HSE run on AgHgTeI (Pmma) finished: calculated least direct gap = 2.29 eV
r²SCAN run on tetragonal Hg (No. 140) finished: density = 11.46 g/cm³, energy above competing phases = 17 meV/atom, cohesive energy = 0.45 eV/atom [experiment: Hg (solid, R-3m): density = 14.19 g/cm³ (frozen solid), cohesive energy = 0.69 eV per atom]
r²SCAN run on monoclinic LiLaSi2O6 (No. 15) finished: net moment = 0.00 μB per atom
r²SCAN run on tetragonal radium neodymium iron oxide (RaNd2FeO5) (No. 140) finished: density = 7.92 g/cm³, energy above competing phases = 57 meV/atom
r²SCAN run on rhombohedral Li2IBr (No. 166) finished: calculated band gap = 4.37 eV
r²SCAN run on V4WO13 (Pmm2) finished: density = 4.26 g/cm³, energy above competing phases = 19 meV/atom, cohesive energy = 5.95 eV/atom
r²SCAN run on cubic potassium sodium nitride (KNa2N) (No. 225) finished: energy of formation = 0.47 eV per atom
r2SCAN+U run on monoclinic lithium molybdenum fluoride (Li2MoF5) (No. 12) finished: density = 3.59 g/cm³, energy above competing phases = 82 meV/atom
r²SCAN run on monoclinic Cs3HS2O8 (No. 12) finished: volume = 18.1 Å³ per atom
r²SCAN run on tetragonal barium ruthenium oxide (Ba3Ru2O7) (No. 139) finished: volume = 14.4 Å³ per atom
PBE, unrelaxed run on tetragonal BaCr2H4O (No. 107) finished: mean altermagnetic splitting in PBE = 0.296 eV, largest altermagnetic splitting in PBE = 1.30 eV, spin polarisation of a current along its best direction in PBE = 65 %, largest site moment in PBE = 2.25 μB
HSE run on tetragonal sodium silver indium selenide (NaAgIn2Se4) (No. 82) finished: calculated least direct gap = 1.64 eV